Calculated properties

Crystal, System, Theory, Remark, Result
reaction of [Mn(C3H4N2)(H2O)5]²⁺ with C3H4N2 in water to give [Mn(C3H4N2)2(H2O)4]²⁺ and H2O, "ligand, in any protonation state: imidazole", ωB97M-V/SMD//B3LYP-D4 with no outer waters, this method missed its lab check; the method's mean absolute error on like measurements is 9.3 log units, log10 K_assoc at T = 25 °C 2.0; standard reaction free energy ΔG° at 25 °C -11.4 kJ mol⁻¹
displacement of 3 H2O from aqueous [Mn(C6H4O2)(H2O)4] by C6H4O2²⁻ to form [Mn(C6H4O2)2(H2O)]²⁻, "ligand, in any protonation state: catecholate", LC-ωPBE-D3(BJ)/SMD//B3LYP-D4 with no outer waters, the same calculation in ωB97M-V/SMD missed its lab check; the method's mean absolute error on like measurements is 10.4 log units, log10 K_assoc at T = 25 °C 17.7
the aqueous equilibrium [Ag(H2O)5]⁺ + C10H12N2O8⁴⁻ ⇌ [Ag(C10H12N2O8)(H2O)]³⁻ + 4 H2O, "ligand, in any protonation state: ethylenediaminetetraacetate", LC-ωPBE-D3(BJ)/SMD//B3LYP-D4 with no outer waters, the same calculation in ωB97M-V/SMD missed its lab check; the method's mean absolute error on like measurements is 10.4 log units; a structure keeps a stray imaginary mode, log10 K_assoc at T = 25 °C 22.9
formation of [Y(H3SiO4)2(H2O)6]⁺ from [Y(H3SiO4)(H2O)7]²⁺ and H3SiO4⁻ with release of H2O in aqueous solution, "ligand, in any protonation state: silicate", ωB97M-V/C-PCM//B3LYP-D4 with no outer waters, the same calculation in ωB97M-V/SMD missed its lab check, log10 K_assoc at T = 25 °C 15.4
formation of [VO(H2PO4)(H2O)4]⁺ from [VO(H2O)5]²⁺ and H2PO4⁻ with release of H2O in aqueous solution, "ligand, in any protonation state: phosphate", ωB97M-V/SMD//B3LYP-D4 with no outer waters, this method missed its lab check; the method's mean absolute error on like measurements is 9.3 log units, log10 K_assoc at T = 25 °C 9.0; standard reaction free energy ΔG° at 25 °C -51.4 kJ mol⁻¹
the aqueous equilibrium [Au(C3H4N2)(H2O)3]³⁺ + C3H4N2 ⇌ [Au(C3H4N2)2(H2O)2]³⁺ + H2O, "ligand, in any protonation state: pyrazole", ωB97M-V/C-PCM//B3LYP-D4 with no outer waters, the same calculation in ωB97M-V/SMD missed its lab check, log10 K_assoc at T = 25 °C 19.8
[V(H2O)6]³⁺(aq) + NO3⁻(aq) ⇌ [V(NO3)(H2O)5]²⁺(aq) + H2O, "ligand, in any protonation state: nitrate", r²SCAN-D4/SMD//B3LYP-D4 with 12 explicit outer waters, the same calculation in ωB97M-V/SMD missed its lab check; the method's mean absolute error on like measurements is 2.9 log units, log10 K_assoc at T = 25 °C -3.2
ligand substitution in water (C7H4O3²⁻ + [Ga(H2O)6]³⁺ ⇌ [Ga(C7H4O3)(H2O)4]⁺ + 2 H2O), "ligand, in any protonation state: salicylate", r²SCAN-D4/SMD//B3LYP-D4 with 12 explicit outer waters, the same calculation in ωB97M-V/SMD missed its lab check; the method's mean absolute error on like measurements is 2.9 log units, log10 K_assoc at T = 25 °C 17.0